Simulation summary

r2SCAN run on Au2ScInS4 (P2/m), metal: Al finished: reduction potential vs. Al = 0.91 V, Al capacity of the first reduction step = 47 mAh/g